PBEsol gives Cd3Si8C8 in P3m1 (wavelength: 450, thickness: 10) a 450 nm reflectivity contrast between light polarizations of 2 points.